Simulation summary

harmonic transition-state theory on rev-vdW-DF2 predicts that *HCOOH → *CHOH + *O on C6H6*-precovered Mo(321), 1.2 C6H6* nm⁻² (1.67 nm² cell) (remark: this method missed its lab check on clean surfaces' barriers; any barrier to entering the layer is left out) has a base-10 logarithm of the reaction probability per incident gas molecule at 300 °C, if not blocked by the layer of 0.0. harmonic transition-state theory on r2SCAN+rVV10//rev-vdW-DF2 gives the reaction HCOOH* → HCOO* + H* on Rh(211) precovered with 1.7 (Cp) per nm² (1.78 nm² cell) (remark: the same calculation in rev-vdW-DF2 missed its lab check on clean surfaces' barriers; the search may have missed a lower arrangement of the layer; any barrier to entering the layer is left out; the slab's lower magnetic state isn't used) a base-10 logarithm of the reaction probability per incident gas molecule at 300 °C, if not blocked by the layer of 0.0. harmonic transition-state theory on optB88-vdW//rev-vdW-DF2 gives the reaction Ru(dmpd)2* → Ru(dmpd)* + dmpd* on Ru(10-15) precovered with 1.2 dmpd per nm² (1.69 nm² cell, dmpd: 2,4-dimethylpentadienyl) (remark: the same calculation in rev-vdW-DF2 missed its lab check on clean surfaces' barriers; a lower path may have been missed; the saddle is mainly another motion than the bond's breaking; may be too fast, as any rise to the separated fragments isn't counted; DFT didn't follow the whole path) a base-10 logarithm of the reaction probability per incident gas molecule at 300 °C, if not blocked by the layer of 0.0. harmonic transition-state theory on optB88-vdW//rev-vdW-DF2 predicts that the reaction Ir(cod)(Cp)* → Ir(cyclo[CCHCHCHCH])(cod)* + H* on Ir(211) precovered with 7.7 CO per nm² (1.82 nm² cell, cod: 1,5-cyclooctadiene) (remark: the same calculation in rev-vdW-DF2 missed its lab check on clean surfaces' barriers; the saddle has no imaginary mode on a rigid slab; the barrier may be too low, as DFT didn't follow the whole path; any barrier to entering the layer is left out; may be too fast, as any rise to the separated fragments isn't counted) has a base-10 logarithm of the reaction probability per incident gas molecule at 300 °C, if not blocked by the layer of 0.0. harmonic transition-state theory on RPBE//rev-vdW-DF2 gives the reaction SiH3N(CH3)2* → N(CH3)2* + SiH3* on Ni/Si-terminated NiSi(111) precovered with 0.6 iPr-dad per nm² (1.54 nm² cell, iPr-dad: 1,4-diisopropyl-1,4-diazabutadiene) (remark: may be too fast, as any rise to the separated fragments isn't counted) a base-10 logarithm of the reaction probability per incident gas molecule at 300 °C, if not blocked by the layer of -6.6. harmonic transition-state theory on r2SCAN+rVV10//rev-vdW-DF2 gives the reaction SiH3CH3* → CH3* + SiH3* on Si-terminated CoSi2(111) whose surface already holds 6.3 CH2CHCH2 per nm² (1.12 nm² cell) (remark: the same calculation in rev-vdW-DF2 missed its lab check on clean surfaces' barriers; the barrier may be too high, as the path starts above the reactants' lowest state; a structure isn't fully relaxed; the surface itself rearranges; the layer rearranges into a higher form than its reference, and a lower one may exist; the search may have missed a lower arrangement of the layer; the barrier may be too low, as DFT didn't follow the whole path) a base-10 logarithm of the reaction probability per incident gas molecule at 300 °C, if not blocked by the layer of -30.8. harmonic transition-state theory on r2SCAN+rVV10//rev-vdW-DF2 predicts that the reaction Al(N(CH3)2)3* → Al(N(CH3)2)2* + N(CH3)2* on Al-terminated RuAl(100) precovered with 3.1 N(CH3)2 per nm² (1.61 nm² cell) (remark: the same calculation in rev-vdW-DF2 missed its lab check on clean surfaces' barriers; the layer rearranges into a higher form than its reference, and a lower one may exist; the search may have missed a lower arrangement of the layer; any barrier to entering the layer is left out; may be too fast, as any rise to the separated fragments isn't counted) has a base-10 logarithm of the reaction probability per incident gas molecule at 300 °C, if not blocked by the layer of 0.0.